{"compound": "the reaction RhCl(PF3)2* + Si* → Rh(PF3)2* + SiCl* on Rh(211) precovered with 4.5 Si per nm²", "system": "1.78 nm² cell", "method": "r2SCAN+rVV10//rev-vdW-DF2", "remark": "the same calculation in rev-vdW-DF2 missed its lab check on clean surfaces' barriers; a bond is so stretched that an adsorbate may be little more than its pieces; it may split as it lands; the slab's lower magnetic state isn't used", "E_TS − E_IS, with the reactants adsorbed separately as the initial state [eV]": 1.00}